isolated Cu adatom on W(110) under 1.5% biaxial tensile strain
functional: r2SCAN+rVV10
distance to the nearest W atom (at the easiest hop's saddle): 2.48 Å
height above the clean surface's outermost atom (at the easiest hop's saddle): 2.01 Å
Bader charge (at the easiest hop's saddle): -0.20 e
magnitude of its Hirshfeld spin moment (at the easiest hop's saddle): 0.00 μB

wurtzite AlN co-doped with Mg (8.33% of cation sites) and Hf (8.33% of cation sites), stress-free, one quasi-random Al40Mg4Hf4N48 cell, uniform polarization reversal through the layered hexagonal structure
functional: r2SCAN+rVV10
volume per cation site (at the transition state): 20.65 Å³
c/a ratio (at the transition state): 1.299
calculated band gap (at the transition state): 2.58 eV

magnesium aluminate spinel, B on the Al site (B<sub>Al</sub>), with the pure elements as reservoirs
functional: HSE06
remark: not checked against measurements
formation energy with Fermi level in mid gap: 4.32 eV
most stable charge with Fermi level in mid gap: 0.00 e
formation energy with Fermi level at valence band top (charge +1): 3.20 eV
formation energy with Fermi level at valence band top (charge 0): 4.32 eV
formation energy with Fermi level at valence band top (charge -2): 18.04 eV

a-TiO<sub>2</sub> with a surface OH coverage of 4.1 per nm², reaction Ru(tmm)(CO)3 → Ru(tmm)(CO)2* + CO (Ru(tmm)(CO)3 = tricarbonyl(trimethylenemethane)ruthenium) at a full inhibitor layer of butanethiol (bound by BuSH + OH* → C4H9S* + H2O; 2.7 per nm²), 1.46 nm² cell, gas at 10 Pa
functional: transition-state theory on rev-vdW-DF2//r2SCAN+rVV10
remark: not checked against measurements; one patch of a glass that a learned potential made; with estimated vibrations
log10 of the net rate per site in s⁻¹, ignoring competing reactions (150 °C): -18.6
log10 of the net rate per site in s⁻¹, ignoring competing reactions (250 °C): -15.2
log10 of the net rate per site in s⁻¹, ignoring competing reactions (350 °C): -12.9

single Bi atom on free-standing graphene with a divacancy co-doped by N and O alternating over its 4 rim sites
functional: r2SCAN+rVV10
remark: not checked against measurements; the highest hop lies on one face, not in the crossing
barrier to pass through the sheet from where it lands: 1.57 eV

amorphous InGaZnO<sub>4</sub> quenched at 270 K/ps, O atom (bonded to 2 In and 1 Zn; 3.92 Å from the defect) at interstitial H (charge -1; as a hydroxyl; nearest metals Ga at 2.3 Å, Ga at 2.3 Å, Zn at 2.4 Å, Zn at 2.5 Å and In at 3.2 Å)
functional: HSE06 on r2SCAN geometries
remark: such values missed their lab check; a learned potential made the glass; metals trap two of the electrons, and in HSE06 such forms are almost never as stable as charge +1; includes a lasting rearrangement of the glass
quadrupole coupling C_Q of ¹⁷O: -3.41 MHz

wurtzite aluminum nitride (P6<sub>3</sub>mc, no. 186), complex of C on the N site and B on the Al site (C<sub>N</sub>–B<sub>Al</sub>), in its lowest form at each charge
functional: HSE06
remark: not checked against measurements
change in formation energy at a hydrostatic volume change of -1.5% (charge -1, Fermi level at the valence band top): -120 meV
change in formation energy at a hydrostatic volume change of +1.5% (charge -1, Fermi level at the valence band top): 113 meV
change in formation energy at -2% biaxial strain in the (001) plane (charge -1, Fermi level at the valence band top): -51 meV
change in formation energy at +2% biaxial strain in the (001) plane (charge -1, Fermi level at the valence band top): -4 meV
change in formation energy at -1% strain under uniaxial stress along [100] in the most favourable orientation (charge -1, Fermi level at the valence band top): -9 meV
change in formation energy at +1% strain under uniaxial stress along [100] in the most favourable orientation (charge -1, Fermi level at the valence band top): -4 meV

bare non-crystalline HfO<sub>2</sub>, surface O atom (bonded to 4 Hf; 2.2 Å below the surface's top heavy atom)
functional: r2SCAN+rVV10
remark: one small patch, and a learned potential made the glass
shortest bond length O-Hf: 2.16 Å
longest bond length O-Hf: 2.32 Å

La dopant on the Hf site at the 180° (100) domain wall in orthorhombic Pca2_1 HfO<sub>2</sub>, with the tetragonal pattern kept and the polar layers in register, charge -1, defect at (0.5, 0, 0.5) of the non-polar parent's cell, one defect per 51 Å² of wall, wall moving with oxygen staying in its cation tetrahedron
functional: r2SCAN+rVV10
remark: not checked against measurements; depends on the cell's width
barrier for the same area of wall without the defect: 0.308 eV

the aqueous cleavage of the Si-O bond of Si(OH)2F-OSiH3 (a cluster model of SiO2) by water (helped by HF), 3 further explicit waters, etchant at 1 mol/L, associative path
functional: ωB97M-V/SMD//B3LYP-D4
remark: this method missed its lab check
Gibbs energy of the reactant complex relative to the separated reactants (25 °C): 18.2 kJ/mol
Gibbs energy of the first transition state relative to the separated reactants (Si-O forms and H transfer, 25 °C): 67.1 kJ/mol
Gibbs energy of the first intermediate relative to the separated reactants (adduct, 25 °C): 61.8 kJ/mol
Gibbs energy of the second intermediate relative to the separated reactants (adduct, 25 °C): 58.5 kJ/mol
Gibbs energy of the third transition state relative to the separated reactants (Si-O breaks, 25 °C): 59.0 kJ/mol
Gibbs energy of the product complex relative to the separated reactants (25 °C): 32.7 kJ/mol

a-Al<sub>2</sub>O<sub>3</sub> with a surface OH coverage of 7.2 per nm², reaction APTES → C9H22NO3Si* + H* (by N-H scission; APTES = (3-aminopropyl)triethoxysilane), 1.11 nm² cell, gas at 10 Pa
functional: transition-state theory on ωB97M-V//r2SCAN+rVV10
remark: r2SCAN+rVV10 missed its lab check on sticking probabilities; crowded by its periodic images; one patch of a glass that a learned potential made; the slab has a lower form; with estimated vibrations
log10 of the rate constant of the reaction from the adsorbed state in s⁻¹ (250 °C): -2.9

CF<sub>2</sub>/a-SiO<sub>2</sub> with 4.1 surface OH groups per nm², coverage 0.69 per nm², reacted: its C on 1 O and 1 Si, inserted into a surface bond, and in the surface 1 Si-O bond opened
functional: RPBE-D3//r2SCAN+rVV10
remark: the same calculation in r2SCAN+rVV10 missed its lab check; one small patch, and a learned potential made the glass; the surface is metastable, as it has a lower form; other products may be lower
reactive adsorption energy from the gas (negative if exothermic): -1.45 eV

SiIOH_ads → SiOH_ads + I_ads on silicon-terminated tetragonal WSi<sub>2</sub>(112)
functional: harmonic transition-state theory on optB88-vdW//rev-vdW-DF2
remark: the same calculation in rev-vdW-DF2 missed its lab check on barriers
log10 of the forward rate constant in s⁻¹ (200 °C): 11.3
log10 of the forward rate constant in s⁻¹ (300 °C): 11.5
log10 of the forward rate constant in s⁻¹ (400 °C): 11.7

zinc blende GeSi, Mn on the Si site (Mn<sub>Si</sub>)
functional: DD-RSH-CAM
remark: may be too deep; less sure for a partly filled d or f shell; this method missed its lab check
transition level above valence band (0/-1): 0.45 eV
transition level below conduction band (0/-1): 0.56 eV

clean (001) surface of C54-TiSi<sub>2</sub>, reaction HfCp2Cl2 → Hf(C5H5)Cl2* + C5H5* (with further changes of bonds; HfCp2Cl2 = dichlorobis(cyclopentadienyl)hafnium), 1.57 nm² cell, gas at 10 Pa
functional: transition-state theory on optB88-vdW//r2SCAN+rVV10
remark: r2SCAN+rVV10 missed its lab check on sticking probabilities; a higher saddle may lie on the way; other bonds change too; the adsorbed molecule has a nearly broken bond; the saddle may be that of another motion; the slab has a lower form
log10 of the rate constant of the reaction from the adsorbed state in s⁻¹ (250 °C): 12.7

amorphous Ga-Zn oxide (Ga:Zn = 1:5), O atom (bonded to 4 Zn; 3.04 Å from the defect) at an O vacancy holding one H (charge +1; as H on metal; the missing O was bonded to 1 Ga and 3 Zn; nearest metals Zn at 1.5 Å, Zn at 2.1 Å, Zn at 2.1 Å, Ga at 2.4 Å and Zn at 3.4 Å)
functional: LAK on r2SCAN geometries
remark: such values missed their lab check; a learned potential made the glass
quadrupole coupling C_Q of ¹⁷O: -3.39 MHz

regular Si-O bond near the interface of SiO2 on the polar faces of GaN, 1.3 Å into the amorphous SiO2 from interface 1, the Ga face, (0001), of GaN against SiO2, total charge 0, reaction: Si-O + H2O → Si-OH + H-O
functional: HSE06
remark: one path at one site in one model; an end point may not be fully relaxed; more than one step, with one saddle converged; not checked against measurements
energy of the transition state relative to the neutral site alone and H2O in the gas: 0.91 eV

gaseous AlCpMe2, name: (cyclopentadienyl)dimethylaluminium
functional: ωB97M-V without VV10//ωB97X-D3(BJ)
dipole moment: 1.04 D

the gas-phase dissociative electron attachment e⁻ + CoCp(C2H4)2 → Co(C2H4)2⁻ + Cp
functional: PBE0-D3(BJ)//ωB97X-D3(BJ)
remark: not checked against measurements; the double hybrid and the other functionals disagree
thermochemical threshold energy at 0 K: 2.27 eV

the aqueous oxidation of the Si-H bond of Si(OSiH3)(SiH3)(OH)-H (a cluster model of silicon with oxygen) by peracetic acid, 3 further explicit waters, etchant at 1 mol/L, multistep oxidation
functional: LC-ωPBE-D3(BJ)/SMD//B3LYP-D4
remark: this method missed its lab check
Gibbs energy barrier at 25 °C (largest rise from the reactants or any minimum reached first): 110.6 kJ/mol
log10 of the Eyring rate per bond in s⁻¹ (25 °C, 1 mol/L of etchant): -6.6

gas-phase reaction Cu(NEtMe) → CuH + MeN=CHMe
functional: PBE0-D3(BJ)
remark: not checked against measurements
activation enthalpy at 298 K (one step): 135.2 kJ/mol
activation entropy at 298 K and 1 bar (one step): -3 J/(mol K)

wurtzite ZnO with Ca on 8.33% of the cation sites, (0001) film at -2% biaxial strain, one quasi-random Zn44Ca4O48 cell
functional: r2SCAN+rVV10
remark: the same calculation in HSE06 missed its lab check
calculated band gap (counting any defect levels): 1.42 eV

rutile tin dioxide, Mg on the Sn site (Mg<sub>Sn</sub>), charge +1, spin 3/2, about Cs symmetry, nucleus: Sn with 6 O at 2.02 to 2.08 Å, 3.61 Å from the atom with the most spin, mean of 2 alike
functional: HSE06
remark: a lower, rearranged state exists; the ground state is unsure
net spin on the atom (in its Voronoi cell): -0.001 electrons
net d spin on the atom (in its PAW sphere): 0.001 electrons

diamond cubic Si (Fd-3m), interstitial Ru, charge +1, spin 1/2, about D2d symmetry, nucleus: Si with 4 Si at 2.35 Å, 5.95 Å from the atom with the most spin, mean of 4 alike
functional: r2SCAN on HSE06 geometries
remark: the isotropic part lacks core polarization
isotropic ²⁹Si hyperfine coupling a: -6.24 MHz
axial ²⁹Si hyperfine coupling b (A∥ = a + 2b): -0.86 MHz

reaction cyclo[CCCHCHCHCH]* → cyclo[CCCCHCHCH]* + H* on Al-terminated RuAl(100)
functional: harmonic transition-state theory on optB88-vdW//rev-vdW-DF2
remark: the same calculation in rev-vdW-DF2 missed its lab check on barriers
log10 of the forward rate constant in s⁻¹ (200 °C): -4.8
log10 of the forward rate constant in s⁻¹ (300 °C): -1.8
log10 of the forward rate constant in s⁻¹ (400 °C): 0.4
log10 of the backward rate constant in s⁻¹ (300 °C, per site at unit coverages): 3.0

gaseous MoCl2I, name: dichloroiodomolybdenum
functional: binary-encounter-Bethe (BEB) theory on Hartree-Fock orbitals with an ωB97M-V threshold
remark: not checked against measurements; Hartree-Fock's electronic state may differ from DFT's
peak total electron-impact ionization cross section: 14.9 Å²
electron energy at the peak of the ionization cross section: 66 eV

gaseous NbF3(NCO), name: trifluoro(isocyanato)niobium
functional: ωB97M-V//ωB97X-D3(BJ)
remark: not checked against measurements
adiabatic ionization energy: 7.79 eV

[Si(C<sub>2</sub>H<sub>4</sub>NO<sub>2</sub>)<sub>2</sub>(OH)<sub>2</sub>] in aqueous solution, octahedral, singlet, ligand bound by 2 amine N and 2 carboxyl O; ligand, in any protonation state: glycinate
functional: ωB97M-V/SMD//B3LYP-D4 with 12 explicit outer waters
total intrinsic atomic orbital charge on the outer waters: -0.14 e

the aqueous cleavage of the Si-H bond of SiHF2-H by OH⁻, 3 further explicit waters, etchant at 1 mol/L, associative path
functional: PBE0-D3(BJ)/SMD//B3LYP-D4
remark: this method missed its lab check; the change with temperature is unreliable; another path, with a much lower barrier, may be taken instead
log10 of the Eyring rate per bond in s⁻¹ (80 °C, 1 mol/L of etchant): 2.1

elementary step NH<sub>3</sub>* + O* → NH<sub>2</sub>* + OH* on Co/Si-terminated CoSi(100)
functional: rev-vdW-DF2
remark: this method missed its lab check; a lower minimum lies just before the saddle
activation barrier from the separately adsorbed reactants: 0.81 eV

plasma-free ALD of Ru metal on Ru(0001) with [RuCl2(CO)3]2 and HCHO, doses: 10 Pa for 2 s then 100 Pa for 10 s, with 5 s purges
functional: a mean-field microkinetic model on rev-vdW-DF2 (worse than guessing on published processes)
remark: this model missed its lab check; the model has no sink for the precursor's carbon, so any that stays limits growth; no sign that the precursor is stable; rests on which adsorbates are assumed to crowd each other; the film may be impure
highest temperature of the ALD window (scanned from 50 to 400 °C): 325 °C

molybdenite (molybdenum disulfide) (P6<sub>3</sub>/mmc, no. 194), Hf on the Mo site (Hf<sub>Mo</sub>)
functional: r2SCAN+rVV10 with HSE06 band edges
zero phonon line (hole capture at charge -2): 0.79 eV
relaxation energy (hole capture at charge -2): 0.01 eV
emission width at 300 K (hole capture at charge -2): 0.06 eV